* β-gallium oxide, Be-vacancy pair (BeGa–VGa), charge -1, spin 1/2, on the Ga site with 4 O at a mean 1.84 Å and the Ga site with 6 O at a mean 2.00 Å, about C1 symmetry, nucleus: Be with 3 O at 1.54 to 1.61 Å, part of the defect, 4.51 Å from the atom with the most spin: DD-PBE0 on HSE06 geometries (remark: this charge is never the stable one; the ground state is unsure) isotropic ⁹Be hyperfine coupling a 0.02 MHz, axial ⁹Be hyperfine coupling b (A∥ = a + 2b) -0.19 MHz, quadrupole coupling eQVzz/h of ⁹Be 2.04 MHz, net spin on the atom (in its Voronoi cell) 0.000 electrons
* wurtzite gallium nitride [P6$_{3}$mc], Be-F pair ($\mathrm{Be_{Ga}}$–$\mathrm{F_{i}}$), charge -1, spin 1/2, about Cs symmetry, nucleus: Be with 1 F at 1.54 Å and 3 N at 1.80 to 1.82 Å, part of the defect, 3.12 Å from the atom with the most spin: PBEsol on HSE06 geometries isotropic ⁹Be hyperfine coupling a 0.66 MHz, axial ⁹Be hyperfine coupling b (A∥ = a + 2b) -0.51 MHz, quadrupole coupling eQVzz/h of ⁹Be 0.79 MHz, net spin on the atom (in its Voronoi cell) 0.001 electrons